Calculated properties

Compound & Space group & System & Method & Remark & Result \\
\hline
Ca4Ta6O19 & I23 & - & r2SCAN & signs depend on the cell's orientation & d14 coefficient for second-harmonic generation -2.05 pm/V \\
Na3Co(CO3)(PO4) & P2_1, no. 4 & - & r2SCAN+U and HSE06 & signs depend on the cell's orientation & piezoelectric polarisation per unit strain, e14 0.00 C/m²; piezoelectric polarisation per unit strain, e16 -0.01 C/m²; piezoelectric polarisation per unit strain, e21 0.02 C/m²; piezoelectric polarisation per unit strain, e22 0.12 C/m²; piezoelectric polarisation per unit strain, e23 -0.01 C/m²; piezoelectric polarisation per unit strain, e25 0.03 C/m² \\
SrSbF7 & P-1, no. 2 & T = 300 K & r2SCAN & - & wavenumber below which modes carry 50% of the heat in a polycrystal with 100 nm grains 39 cm⁻¹; wavenumber below which modes carry 90% of the heat in a polycrystal with 100 nm grains 198 cm⁻¹ \\
Sr4FePtO8 & Cmmm, no. 65 & T = 300 K & r2SCAN+U & - & a-axis lattice thermal conductivity of a single 100 nm grain 2.4 W/(m·K); intragranular κ_lat along the b axis (grain size 100 nm) 2.2 W/(m·K); single-grain lattice thermal conductivity κ_l (c axis, 100 nm grain) 2.4 W/(m·K) \\
MnVF4 & Cmmm, no. 65 & - & r2SCAN+U & - & square root of the a-axis mean-square displacement of F at 298 K 0.123 angstrom; rms displacement of F along the b axis at 298 K 0.121 angstrom; r.m.s. amplitude of thermal vibration of F along the c-axis at T = 298 K 0.096 angstrom \\
alpha-OsP4 & P2_1/c, no. 14 & - & r2SCAN & - & square root of the a-axis mean-square displacement of Os at 298 K 0.049 angstrom; rms displacement of Os along the b axis at 298 K 0.049 angstrom; r.m.s. amplitude of thermal vibration of Os along the c-axis at T = 298 K 0.046 angstrom; square root of the a-axis mean-square displacement of P at 298 K 0.058 angstrom; rms displacement of P along the b axis at 298 K 0.058 angstrom; r.m.s. amplitude of thermal vibration of P along the c-axis at T = 298 K 0.058 angstrom \\
Ca2WN3 & P-1, no. 2 & - & r2SCAN & - & average longitudinal optical (LO) phonon energy 45 meV \\
beta-Li3PO4 & Pmn2_1, no. 31 & - & r2SCAN & - & average longitudinal optical (LO) phonon energy 93 meV \\
Y2RuPd & P4/mmm & - & r2SCAN & - & resistivity at 300 K with current parallel to a 20 micro-ohm cm; c-axis resistivity at 300 K 5.8 micro-ohm cm \\
Ba2FeSbO6 & Fm-3m & at 300 K & r2SCAN+U & - & 100 × F_cubic/F_harmonic at classical thermal displacements 17; percentage contribution of four-phonon processes to the scattering of heat-carrying phonons 7; coherences' conductivity κ_C as a percentage of total lattice thermal conductivity 5 \\
double perovskite Sr2AlTaO6 & - & - & r2SCAN & - & high-frequency edge of the phonon DOS 868 cm⁻¹; average phonon frequency 350 cm⁻¹; first-moment Debye temperature 671 K; max. phononic bandgap width 105 cm⁻¹; vibrational zero-point energy 65.1 meV/atom; constant-volume specific heat (Cv, 298 K) 0.401 kJ/(kg K) \\
iridarsenite (IrAs2) & - & electron carriers & r2SCAN + spin-orbit coupling & The undoped crystal's own electrons and holes change the coefficient by 10 μV/K or more up to 10¹⁹ per cm³ at 900 K, and the second set's often at heavier doping and lower temperature too. Those values hang on the gap, and on giving electrons and holes the same relaxation time. r2SCAN usually makes a gap too narrow. HSE06 gives these bands a gap of 1.28 eV & S (600 K, doping 1e+18 cm⁻³) -649 uV/K; S (600 K, doping 1e+19 cm⁻³) -454 uV/K; S (600 K, doping 1e+20 cm⁻³) -269 uV/K; S (600 K, doping 1e+21 cm⁻³) -146 uV/K \\